Computed values

crystal  functional  r(Ta···Br) of the scissile bond in the transition structure [Å]  absolute value of the transition-state imaginary frequency, frozen slab [1/cm]  q_ads(TS), net Bader charge [e]  zero-point energy contribution to the forward activation barrier [eV]
the reaction Ta(NH)Br* → Ta(NH)* + Br* on N-terminated ε-TaN(10-11)  rev-vdW-DF2  3.32  61  -0.74  -0.02